Calculated properties

Within B2GP-PLYP-D3(BJ)//ωB97X-D3(BJ), gaseous Ru(allyl)I (name: (allyl)iodoruthenium) (remark: not checked against measurements; probably a little low, as the bonds to iodine come out too short) is found to have an EA (vertical) of 1.88 eV and an anion VDE of 2.04 eV.

Within r2SCAN-D4//ωB97X-D3(BJ), gaseous MnI(CO)2 (name: dicarbonyliodomanganese) (remark: not checked against measurements; probably a little low, as the bonds to iodine come out too short) is found to have an EA (vertical) of 1.67 eV and an anion VDE of 2.54 eV.

gaseous CF2BrI (name: bromodifluoroiodomethane) was studied in PBE0-D3(BJ)//ωB97X-D3(BJ) (remark: not checked against measurements), where its EA (vertical) equals 0.49 eV, its adiabatic EA equals 1.62 eV and its anion VDE equals 2.82 eV.

Within PBE0-D3(BJ)//ωB97X-D3(BJ), gaseous GeBrI3 (name: bromotriiodogermane) (remark: not checked against measurements; probably a little low, as the bonds to iodine come out too short) is found to have an EA (vertical) of 1.78 eV and an anion VDE of 3.08 eV.

gaseous BaI2 (name: barium diiodide) was studied in ωB97M-V//ωB97X-D3(BJ) (remark: not checked against measurements; probably a little low, as the bonds to iodine come out too short), where its EA (vertical) equals 0.93 eV and its anion VDE equals 1.05 eV.

Within ωB97M-V//ωB97X-D3(BJ), gaseous GaClI2 (name: chlorodiiodogallium) (remark: not checked against measurements; probably a little low, as the bonds to iodine come out too short) is found to have an EA (vertical) of 0.78 eV and an anion VDE of 3.10 eV.

gaseous PhNO2 (name: nitrobenzene) was studied in r2SCAN-D4//ωB97X-D3(BJ) (remark: not checked against measurements), where its EA (vertical) equals 0.76 eV and its anion VDE equals 1.38 eV.

gaseous CrOCl3 (name: trichlorooxochromium) was studied in PBE0-D3(BJ)//ωB97X-D3(BJ) (remark: not checked against measurements), where its EA (vertical) equals 3.90 eV and its adiabatic EA equals 4.36 eV.